Simulation summary

* rhombohedral AlGaS3 in R3c: r²SCAN (remark: doubtful) conduction-band effective mass 0.50 m0
* orthorhombic HfMoSi2Zr in Cmmm: GGA-PBEsol volume 16.5 A^3/atom
* monoclinic FK2N2 (010) in C2/m, film thickness 5.7 Å: r²SCAN specific surface energy 0.32 J/m2
* orthorhombic S3Sn2Te in Pmc2_1: r²SCAN (remark: doubtful: it includes the strain energy of another functional's geometry) ΔE_f -0.36 eV per atom
* orthorhombic AlNi4Si3Y2 in C222, germanium-on-silicon substitution (4-fold site), 1-in-9 replacement: HSE ΔE_sub 0.24 eV
* orthorhombic Ag5In3 in Amm2: PET-OMat-S (machine-learned potential) incompressibility 63 GPa
* SrCaSn2O6 in Pmn21, Na substituting for Ca, 1 in 4: r²SCAN ΔE_sub 5.32 eV
* orthorhombic GeNi5 (110) in Cmme, film thickness 4.0 Å: HSEsol computed band-gap energy 0.00 eV
* hexagonal Au2Ga2Zn in P6_3/mmc, copper-on-gold substitution, 1-in-12 replacement: HSE ΔE_sub 0.59 eV
* orthorhombic AlCu7Ni6 in Amm2, gold-on-nickel substitution (site 6 of 6), Au doping level: 16.7%: BEEF-vdW (remark: doubtful) total spin moment m_s of the cell 0.000 μB
* orthorhombic Bi3PSc4 in Cmmm: PET-MAD-S 1.6 (machine-learned potential) volume 24.9 A^3/atom
* monoclinic Hf2Se4Te2Zr in Cm: HSE06+D3 computed smallest direct gap 0.676 eV